{"compound": "CuTa", "space_group": "P4/nmm", "method": "PET-OMat-S (machine-learned potential)", "lowest zone-center optical phonon frequency (negative if imaginary) [1/cm]": 104.1}
{"compound": "ordered Mg0.25Cd0.5Zn0.25S", "space_group": "P3m1", "system": "(0001) plane strained biaxially by +1%", "method": "PBEsol", "lowest zone-center optical phonon frequency (negative if imaginary) [1/cm]": 34.60, "average electronic part of the relative permittivity": 5.601, "directionally averaged long-wavelength refractive index": 2.367}
{"compound": "Fe2O6PbZr", "space_group": "R3", "method": "PET-OMat-S (machine-learned potential)", "lowest zone-center optical phonon frequency (negative if imaginary) [1/cm]": 85.06}
{"compound": "Ho2O2S", "space_group": "P-3m1", "method": "MACE-MPA-0 (machine-learned potential)", "lowest zone-center optical phonon frequency (negative if imaginary) [1/cm]": 95.55}